Computed values

[PBEsol on HSE06 geometries] C-type yttria, (V(Y) + Zr(Y)) complex, charge -1, spin 1/2, on the Y site with 6 O at a mean 2.28 Å and the Y site with 6 O at a mean 2.28 Å, about C1 symmetry, nucleus: Y with 6 O at 2.20 to 2.37 Å, 2.28 Å from the atom with the most spin (remark: this charge is never the stable one; the isotropic part lacks core polarization): A_iso(⁸⁹Y) = 6.44 MHz, anisotropic ⁸⁹Y hyperfine parameter b (A∥ = a + 2b) = -0.17 MHz